Pd$_5$AgP in P4/mmm, r2SCAN structure; r2SCAN + Boltzmann transport with a constant mean free path (remark: this method missed its lab check; the bands' parts of the mean Hall coefficient nearly cancel, so unequal scattering could change even its sign); ordinary R$_H$ at 295 K (H ∥ a, low-field limit, negative if electron-like): -2.37 ×10⁻¹⁰ m³/C; normal Hall coefficient at 295 K in a weak magnetic field parallel to c (negative for n-type conduction): -0.184 ×10⁻¹⁰ m³/C; low-field ordinary Hall constant at 295 K, averaged over field directions (positive if hole-like): -1.64 ×10⁻¹⁰ m³/C
amorphous HfO$_2$ surface bearing 6.7 OH groups per nm², reaction Hf(NEtMe)4 → HfC12H32N4(H)* (in which the surface's O-H bond parts, with what it took from the surface in brackets; Hf(NEtMe)4 = tetrakis(ethylmethylamido)hafnium) at a full inhibitor layer of acetic acid (bound by AcOH + OH* → C2H3O2* + H2O; 6.7 per nm²), less one molecule per cell,, 1.19 nm² cell, gas at 10 Pa; transition-state theory on r2SCAN+rVV10 (remark: not checked against measurements; one patch of a glass that a learned potential made; with estimated vibrations); log10(k_−1/s⁻¹) for the reverse step at 250 °C: -1.1
H-covered In0.25Ga0.75N(0001)-2×2 with N adatoms, reaction Mg(C5H5)2(g) + H* → MgC5H5* + C5H6(g) (exchange with a surface group; the molecule's C atom bonds to the surface group's H atom, and the rest of the molecule stays on the surface) at a surface N adatom, 1.11 nm² cell; RPBE//r2SCAN+rVV10 (remark: not checked against measurements; one random arrangement of the alloy); adsorption energy before reaction, E(adsorbed) − E(separated): 0.06 eV; E$_{rxn}$ (separated products vs. separated reactants): 0.75 eV; reaction energy to the adsorbed product state, referenced to the separated reactants, before desorption: 1.18 eV; desorption energy of the gaseous product: -0.43 eV
La-incorporated HfO$_2$/SiO$_2$ on Si(001), Si atom (bonded to 1 O at 1.73 Å and 2 Si at 2.40 Å; 0.0 Å from the defect's centre; 0.2 Å into the Si from the Si/SiO2 interface at the channel's upper face) at a Si dangling bond (backed by two Si and one O) (charge -1; 0.2 Å into the Si from the Si/SiO2 interface at the channel's upper face) in a stack; PBEsol ΔSCF on HSE06 geometries (remark: atoms' shifts narrowly missed their lab check; one small model of the interface; the frozen core made Si's shifts 12% too large in test molecules); Si 2p CLS vs. the average BE inside defect-free Si: -0.43 eV; initial-state component of the Si 2p binding-energy shift, referenced to the average peak position inside the pristine silicon: -0.68 eV; screening contribution to the Si 2p binding-energy shift with respect to the average inside the silicon without the defect: 0.25 eV
gas-phase dissociation Zr(iPr)(OMe)3 → Zr(OMe)3 + iPr; PBE0-D3(BJ)//ωB97X-D3(BJ) (remark: not checked against measurements); dissociation energy at 0 K: 2.53 eV
β-phase ZrF$_4$(100), reaction ZrI* + F* + HI(g) → ZrI2* + HF(g) at a top Zr atom (originally bonded to 6 F), 1.54 nm² cell; RPBE//r2SCAN+rVV10 (remark: not checked against measurements); reaction energy of ligand uptake: 1.03 eV
gaseous GaMeBr2, name: dibromo(methyl)gallium; r2SCAN-D4//ωB97X-D3(BJ) (remark: not checked against measurements); AIE: 9.64 eV; adiabatic electron affinity: 1.36 eV; vertical photodetachment energy of the anion: 2.46 eV
Hf2Al in I4/mcm, r2SCAN structure; PBEsol + Boltzmann transport with a constant relaxation time (remark: the same calculation in r2SCAN missed its lab check on Hall coefficients for a constant mean free path; so anisotropic that a polycrystal's value can lie far from the mean); ordinary R$_H$ at 295 K (H ∥ a, low-field limit, negative if electron-like): 1.55 ×10⁻¹⁰ m³/C; normal Hall coefficient at 295 K in a weak magnetic field parallel to c (negative for n-type conduction): 6.02 ×10⁻¹⁰ m³/C; low-field ordinary Hall constant at 295 K, averaged over field directions (positive if hole-like): 3.04 ×10⁻¹⁰ m³/C
Al/Rh-terminated RhAl(110) with one Al atom 2.2 Å below the surface replaced by B; rev-vdW-DF2 (remark: this method missed its lab check on pure metals); energy change on replacing one aluminum atom with boron drawn from gaseous BH$_3$ less 3/2 H$_2$, the removed atom going to solid aluminum: 1.44 eV; ΔE$_{seg}$ (this site minus the equivalent site at 4.3 Å depth): -0.29 eV
gaseous Ti(C16H22N2Si)(NMe2)2 (C16H22N2Si has SMILES Cc1c(C)c(C)[c-]([Si](C)(C)[N-]c2ccccn2)c1C), from the crystal with space group P21/c, 4 formula units per primitive cell; rev-vdW-DF2; dipole moment magnitude: 3.00 D; d$_{avg}$(Ti–N): 1.957 Å; d$_{avg}$(Ti–C): 2.416 Å
amorphous InGaZnO$_4$ (a-InGaZnO$_4$), O atom (bonded to 3 In; 3.19 Å from the defect) at interstitial H (charge -1; as a hydroxyl; nearest metals Zn at 2.6 Å, Ga at 2.7 Å, In at 2.7 Å, Zn at 2.8 Å and Ga at 2.8 Å); LAK on r2SCAN geometries (remark: such values missed their lab check; a learned potential made the glass; metals trap two of the electrons, and in HSE06 such forms are almost never as stable as charge +1); C_Q (e²qQ/h) of ¹⁷O: 4.93 MHz
NiSi growth by thermal ALD from the tetramethylethylenediamine complex Ni(tmeda)Cl$_2$ followed by SiH$_3$CH$_3$ on a NiSi(111) surface terminated by both Ni and Si, doses: 10 Pa for 2 s then 100 Pa for 10 s, with 5 s purges, tmeda: tetramethylethylenediamine; a mean-field microkinetic model on rev-vdW-DF2 (worse than guessing on published processes) (remark: this model missed its lab check; growth from the precursor alone may be false; the model has no sink for the precursor's carbon, so any that stays limits growth; some by-products' volatility is assumed; self-limited growth, off the film's composition, with solid C favoured; the amount may depend on the film's assumed reach); net areal density of Ni atoms added per cycle at 300 °C: 10 atoms/nm²; net areal density of Si atoms added per cycle at 300 °C: 5.5 atoms/nm²; net areal density of Ni atoms added per cycle at 400 °C: 18 atoms/nm²; net areal density of Si atoms added per cycle at 400 °C: 37 atoms/nm²
gaseous SiHF2Cl, name: chlorodifluorosilane; B2GP-PLYP-D3(BJ)//ωB97X-D3(BJ); vertical IE: 12.79 eV; AIE: 12.12 eV
F occupying the oxygen site in amorphous 1:3:6 In-Ga-Zn oxide, at an O site originally bonded to Ga at 1.82 Å, Ga at 1.90 Å, Zn at 2.02 Å; HISS (remark: a learned potential made the glass; not checked against measurements; one site in one model); energy of the oxygen vacancy filling reaction with half a molecule of F$_2$ (defect charge 0 unfilled and +1 filled, Fermi level at the conduction band minimum, negative if favoured): -4.15 eV; energy of the oxygen vacancy filling reaction with half a molecule of F$_2$ (defect charge +2 unfilled and +1 filled, Fermi level at the conduction band minimum, negative if favoured): -5.43 eV
baddeleyite (ZrO$_2$), complex formed by H at an interstitial site and H at an interstitial site, charge -1, spin 1/2, about C1 symmetry, nucleus: Zr with 7 O at 2.06 to 2.28 Å, 3.32 Å from the atom with the most spin; DD-PBE0 on HSE06 geometries (remark: hardly checked against measurements for such a metal; this charge is never the stable one; much of the isotropic part may be the PAW potential's error; the isotropic part is numerically unsure by about 3 MHz; the orbital term is left out, and may be large; the isotropic part lacks core polarization); ⁹¹Zr isotropic hyperfine coupling constant: 7.21 MHz
amorphous InZnO_x (In/Zn = 1/5), Zn atom (bonded to 4 O; 2.52 Å from the defect) at interstitial H (charge +1; as a hydroxyl; nearest metals Zn at 2.5 Å, Zn at 2.5 Å, Zn at 2.5 Å, Zn at 2.6 Å and Zn at 2.7 Å); HSE06 on r2SCAN geometries (remark: such values missed their lab check; a learned potential made the glass); ⁶⁷Zn quadrupole coupling C_Q (eQV_zz/h): 10.7 MHz